Calculated properties

compound	case	functional	remark	H(298 K) − ΣH(free reactants, 298 K) [kJ mol⁻¹]
intermediate in the gas-phase reaction RhCl(PF₃)₂ + SiH₂Cl₂ → Rh(SiHCl₂)(PF₃)₂ + HCl	singlet, Rh–Cl not yet broken, Rh–Si already formed, no other reacting bond present	PW6B95-D3(BJ)//ωB97X-D3(BJ)	not checked against measurements	-92.8
reactant complex of the gas-phase reaction Ru(C2H5)Cp(CO)2 + C6H5OH → Ru(OC6H5)(C2H5)(CO)2 + CpH	singlet; second reactant: a molecular model of a phenolic hydroxyl; surface modeled: an oxidised carbon mask, or a resist	ωB97M-V//ωB97X-D3(BJ)	not checked against measurements	-29.7
reactant complex of the gas-phase ligand exchange Cu(iPr-amd) + SiH3N(CH3)2 → Cu(N(CH3)2) + SiH3N(C(CH3)(NCH(CH3)2))(CH(CH3)2)	singlet; iPr-amd: N,N'-diisopropylacetamidinate	PW6B95-D3(BJ)//ωB97X-D3(BJ)	not checked against measurements	-110.9
pre-reactive complex in the gas-phase reaction of HfI₄ with SiH₃OH to give Hf(OSiH₃)I₃ and HI	singlet; second reactant: a molecular model of a lone silanol, in its smallest model; surface modeled: silica	r2SCAN-D4//ωB97X-D3(BJ)	not checked against measurements	-52.9
Ru(C₆H₆)···SiH₂Cl₂ precursor complex on the gas-phase oxidative-addition pathway to Ru(SiH₂Cl)(C₆H₆)Cl	triplet multiplicity	PW6B95-D3(BJ)//ωB97X-D3(BJ) (ωB97X-V for some structures)	not checked against measurements	-11.3
pre-reaction complex of the gas-phase protolysis CoCl₂ + N₂H₄ → Co(NH₂NH)Cl + HCl	quartet PES	r2SCAN-D4//ωB97X-D3(BJ)	not checked against measurements	-123.9
reactant complex of the gas-phase reaction Si(CH3)2(N(CH3)2)2 + Si(OH)(CH3)(OSiH3)2 → Si(CH3)(OSiH3)2(OSi(CH3)2(N(CH3)2)) + HN(CH3)2	singlet; second reactant: a molecular model of a silanol beside a methyl; surface modeled: a low-k organosilicate	r2SCAN-D4//ωB97X-D3(BJ)	not checked against measurements	-50.2
product complex (PC) for the abstraction TiCl₄(g) + SiCl₃(g) → TiCl₃(g) + SiCl₄(g)	doublet spin state	PBE0-D3(BJ)//ωB97X-D3(BJ)	not checked against measurements	-103.1
pre-reaction complex for the gas-phase reaction MoOF₄ + HOSiH₂OSiH₂OH → Mo(OSiH₂OSiH₂OH)(OH)F₄	singlet; path: proton relay through the neighboring OH; second reactant: a molecular model of a pair of neighbouring silanols; surface modeled: silica	ωB97M-V//ωB97X-D3(BJ)	not checked against measurements	-78.9
reactant-side complex (gas-phase ligand exchange, NbI₅ + AlH(CH₃)₂ → NbHI₄ + Al(CH₃)₂I)	S = 0	ωB97M-V//ωB97X-D3(BJ)	not checked against measurements	-32.9
pre-reaction complex of the gas-phase protolysis SiH₃N(CH₃)₂ + HCl → SiH₃Cl + HN(CH₃)₂	S = 0	ωB97M-V//ωB97X-D3(BJ)	not checked against measurements	-30.2
intermediate of the gas-phase reaction Si(CH3)2(N(CH3)2)2 + Si(NH2)4 → Si(CH3)2(NH2)(N(CH3)2) + Si(NH2)3(N(CH3)2)	singlet, with both the old and the new bonds; second reactant: a molecular model of an amino group; surface modeled: silicon nitride	ωB97M-V//ωB97X-D3(BJ)	not checked against measurements	98.3
product complex of the gas-phase protolysis Ta((CH3)3CN)(N(CH3)2)3 + HCl → Ta((CH3)3CN)(N(CH3)2)2Cl + HN(CH3)2	S = 0	PW6B95-D3(BJ)//ωB97X-D3(BJ)	not checked against measurements	-153.6
the reactant complex of the gas-phase ligand exchange Ga(CH3)3 + SiH3N(CH3)2 → Ga(N(CH3)2)(CH3)2 + SiH3CH3	singlet	ωB97M-V//ωB97X-D3(BJ)	not checked against measurements	-69.8
reactant complex of the gas-phase abstraction Ir(EtCp)(chd) + CH3 → Ir(cyclo[CH2CHCHCHCHCH])(EtCp) + CH4	doublet; chd: 1,3-cyclohexadiene	PW6B95-D3(BJ)//ωB97X-D3(BJ)	not checked against measurements	-2.7
reactant complex of the gas-phase abstraction Ir(MeCp)(chd) + CH3 → Ir(cyclo[C(CH2)CHCHCHCH])(chd) + CH4	doublet; chd: 1,3-cyclohexadiene	r2SCAN-D4//ωB97X-D3(BJ)	not checked against measurements	-2.0
pre-reactive complex for HfCl₄ + B(OH)(OSiH₃)₂ → Hf(OB(OSiH₃)₂)Cl₃ + HCl (gas phase)	singlet; second reactant: a molecular model of boron's hydroxyl; surface modeled: silica	ωB97M-V//ωB97X-D3(BJ)	not checked against measurements	-63.6
pre-reactive complex of the abstraction InF₃ + CH₃ → InF₂ + CH₃F in the gas phase	doublet spin state	PW6B95-D3(BJ)//ωB97X-D3(BJ)	not checked against measurements	-52.4
the product complex of the gas-phase silylation RuCp2 + SiH4 → Ru(SiH3)Cp + CpH	singlet	PBE0-D3(BJ)//ωB97X-D3(BJ)	not checked against measurements	32.9
reactant complex of the gas-phase ligand exchange Ir(acac)(CO)2 + Al(C2H5)3 → Ir(C2H5)(CO)2 + Al(C2H5)2(acac)	singlet; acac: acetylacetonate	r2SCAN-D4//ωB97X-D3(BJ)	not checked against measurements	-51.1
reactant complex of the gas-phase reaction Hf(N(CH3)2)3Cp + HOSiH2OSiH2OH → Hf(OSiH2OSiH2OH)(N(CH3)2)3 + CpH	singlet; second reactant: a molecular model of a pair of neighbouring silanols; surface modeled: silica	ωB97M-V//ωB97X-D3(BJ)	not checked against measurements	-83.6
pre-reactive complex for HfI₄ + Si(NH₂)₄ → Hf(NHSi(NH₂)₃)I3 + HI (gas phase)	singlet; second reactant: a molecular model of an amino group; surface modeled: silicon nitride	PBE0-D3(BJ)//ωB97X-D3(BJ)	not checked against measurements	-162.6
complex between the products MoO₂Br and HBr of the gas-phase MoO₂Br₂ + H abstraction reaction	doublet spin state	ωB97M-V//ωB97X-D3(BJ)	not checked against measurements	-78.8
gas-phase association complex of MoOCl₄ and cyclo-(OSiH₂OSiH₂OSiH₂OSiH₂) preceding formation of MoO(OSiH₂OSiH₂OSiH₂OSiH₂Cl)Cl₃	singlet; second reactant: a molecular model of a siloxane ring of four Si; surface modeled: silica	r2SCAN-D4//ωB97X-D3(BJ)	not checked against measurements	-29.7